First-principles data

Compound, Symmetry, System, Method, Remark, Result
ordered Sn0.5Ge0.5Se, R3m, "(11-20)-oriented surface, 6.2 Å slab", PBE, -, γ_surf 0.30 J m-2
CuNi3Pt2, -, "(001)-oriented slab, thickness ≈ 12 Å, indexed as {101} in the underlying tetragonal cell, Pd substituted for the outermost Ni", PBEsol, doubtful, calculated electronic band gap 0.00 eV
AuCuInSb, P3m1, -, PBE, -, mean atomic volume 21.4 Å^3/atom
ordered Ta0.5Nb0.5Ru, P4/mmm, "(110)-oriented surface, 6.5 Å slab", PBE, -, electronic DOS in a window of about ±0.2 eV centered on the Fermi energy 0.919 states/eV per atom
F8Mn3Ni, P2/m, -, PBEsol, -, a-axis lattice constant 4.811 Å; b-axis lattice constant 3.222 Å; unit cell dimension c 9.644 Å
AgCuSn, -, "(001)-oriented slab, ~13 Å thick, outermost Sn replaced by Pd", PBEsol, -, mean nearest-neighbor separation 2.662 Å; thickness t measured between outermost atomic centres 10.43 Å; distance from a substituted site to the nearest host atom in the film 2.755 Å
S3Sb2, R-3m, "2D form, 2 layers thick", LDA, -, electron affinity (EA) 5.23 eV
HfRu, -, "(110)-oriented slab, ~11 Å thick", PBE, -, electronic DOS in a window of about ±0.2 eV centered on the Fermi energy 0.585 states/eV per atom